According to PET-OMat-S (machine-learned potential), a rhombohedral In2Se6Ta3(10-11) slab [R32] (10.1 Å slab) has a surface formation energy of 0.67 J m-2.

At the PET-OMat-S (machine-learned potential) level, an orthorhombic Rh3TiZr2(001) slab [Immm] (7.3 Å slab) shows a surface formation energy of 1.33 J m-2.

According to DFT-LDA, the (10-10) surface of Mn3Ni [P63/mmc] (4.3 Å film) (remark: doubtful: it includes the strain energy of another functional's geometry) has a surface formation energy of 3.56 J m-2.

According to DFT-LDA, a hexagonal NTiZr2(11-20) slab [P6_3/mmc] (4.8 Å slab) (remark: doubtful: it includes the strain energy of another functional's geometry) has a surface formation energy of 2.15 J m-2.

According to HSE06 hybrid DFT, a tetragonal At2Cl2Cs2Sn(100) slab [I4/mmm] (8.3 Å slab) has a surface formation energy of 0.14 J m-2.

According to MACE-MPA-0+D3(BJ) (machine-learned potential), a monoclinic N2OZr2(001) slab [C2/m] (12.2 Å slab) has a surface formation energy of 1.33 J m-2.

According to DFT (PBEsol), the (001) surface of CaAuAl2 [Cmcm] (3.5 Å film) has a surface formation energy of 1.36 J m-2.

According to WC, the (110) surface of Cs4KAu5 [P4/mmm] (8.8 Å film) has a surface formation energy of 0.27 J m-2.

According to r2SCAN meta-GGA, a hexagonal Se2TeZn3(10-10) slab [P6_3mc] (3.5 Å slab) has a surface formation energy of 0.27 J m-2.

According to r2SCAN meta-GGA, a rhombohedral CdGaSbSe(11-20) slab [R3m] (19.4 Å slab) has a surface formation energy of 0.43 J m-2.

According to MACE-MPA-0 (machine-learned potential), the (100) surface of LaIr2B2C [I4/mmm] (7.7 Å film) has a surface formation energy of 1.85 J m-2.

At the r2SCAN meta-GGA level, a tetragonal BiOS(100) slab [I4/mmm] (7.8 Å slab) shows a surface formation energy of 0.49 J m-2.

According to r2SCAN+rVV10+SOC, the (10-10) surface of Hf3Zr3GaBi2 [P-62m] (19.7 Å film) (remark: doubtful: it includes the strain energy of another functional's geometry) has a surface formation energy of 1.70 J m-2.

According to SCAN+rVV10, a tetragonal Ir5Sc4Ti(101) slab [P4/mmm] (12.2 Å slab) (remark: doubtful: it includes the strain energy of another functional's geometry) has a surface formation energy of 2.89 J m-2.

According to DFT (PBEsol), the (010) surface of MnGa2O4 [C2/m] (4.5 Å film) (remark: not the ground state) has a surface formation energy of 1.30 J m-2.

At the r2SCAN meta-GGA level, a tetragonal Al5Cu(101) slab [P4/mmm] (8.2 Å slab) shows a surface formation energy of 1.12 J m-2.

According to DFT (PBEsol), the (001) surface of RuInO4 [P2/c] (7.8 Å film) (remark: not the ground state; doubtful) has a surface formation energy of 1.21 J m-2.

At the r2SCAN meta-GGA level, a tetragonal AlBaSnZn2(100) slab [I4mm] (9.2 Å slab) shows a surface formation energy of 0.78 J m-2.

According to r2SCAN+D3(BJ)-ATM, the (11-20) surface of rhombohedral calcium hafnium oxide (CaHfO3) [R-3] (5.5 Å slab) has a surface formation energy of 1.45 J m-2.

At the optB88-vdW level, a tetragonal Ir5TaW4(110) slab [P4/mmm] (7.8 Å slab) (remark: doubtful: it includes the strain energy of another functional's geometry) shows a surface formation energy of 3.65 J m-2.

At the HSE06 hybrid DFT level, the (11-20) surface of Ti2NSb [P63/mmc] (8.0 Å film) (remark: doubtful: it includes the strain energy of another functional's geometry) shows a surface formation energy of 1.39 J m-2.

At the DFT-LDA level, the (100) surface of IrAu2Zn5 [I4/mmm] (6.0 Å film) (remark: doubtful: it includes the strain energy of another functional's geometry) shows a surface formation energy of 1.99 J m-2.

At the TM level, a rhombohedral NaRhSe2(11-20) slab [R-3m] (7.6 Å slab) (remark: doubtful: it includes the strain energy of another functional's geometry) shows a surface formation energy of 0.96 J m-2.

According to MACE-MPA-0 (machine-learned potential), the (100) surface of Zr2TiGeO8 [Cmmm] (9.9 Å film) has a surface formation energy of 0.72 J m-2.